First-principles data

| Crystal | Case | Functional | Remark | Result |
|---|---|---|---|---|
| Si₀.₅Ge₀.₅(100) passivated with OH on the Si end and H on the Ge end of every dimer, switching sides from one dimer to the next in the row | surface Si atom (bonded to O and 2 Ge, and to O of the adsorbate; 1.1 Å below the adsorbate-free surface's top heavy atom) beside reacted MoO2Cl2 (split into Cl2MoO (on Ge and H) and O (on Ge and Si)), adsorbed at an areal density of 0.82/nm² | r2SCAN+rVV10 | one random arrangement of the alloy; other products may be lower | silicon–oxygen bond length 1.62 angstrom; shortest Si–Ge bond 2.41 angstrom; maximum bond distance r_max(Si–Ge) 2.43 angstrom; length of the Si-O bond to the adsorbed species 1.68 angstrom |
| α-cristobalite SiO₂ (101) with a trimethylsiloxy grafting density of 2.4 nm⁻² and a surface OH density of 2.4 nm⁻² | surface Si atom (bonded to O and 2 C, and to O of the adsorbate; 1.5 Å below the adsorbate-free surface's top heavy atom) beside reacted atomic O (turned into CH3O (with CH3 from the slab, on Si)), adsorbed at an areal density of 0.61/nm² | r2SCAN+rVV10 | one of several forms of this termination; other products may be lower | silicon–oxygen bond length 1.63 angstrom; silicon–carbon bond length 1.85 angstrom; length of the Si-O bond to the adsorbed species 1.66 angstrom |
| Mo(110)-(2×1)-O (θ = 1/2, 3-fold hollow sites) | Si atom (bonded to O and 3 C) of intact adsorbed SiMe3(OMe), adsorbed at an areal density of 0.89/nm² | r2SCAN+rVV10 | at best metastable, as a reacted form is lower | silicon–oxygen bond length 1.73 angstrom; shortest Si–C bond 1.85 angstrom; maximum bond distance r_max(Si–C) 1.86 angstrom; Δz above the uppermost heavy atom of the adsorbate-free surface 2.6 angstrom |
| Si(100)-(2×1) with one OH and one H coadsorbed on each dimer in a non-alternating arrangement along the row | surface Si atom (bonded to O and 2 Si, and to F of the adsorbate; 1.5 Å below the adsorbate-free surface's top heavy atom) beside reacted hexafluorobutadiene (split into C4F5 (on Si) and F (on Si)), adsorbed at an areal density of 0.85/nm² | r2SCAN+rVV10 | other products may be lower | silicon–oxygen bond length 1.64 angstrom; length of the shortest silicon–silicon bond 2.33 angstrom; largest bond length d(Si–Si) 2.35 angstrom; length of the Si-F bond to the adsorbed species 1.61 angstrom |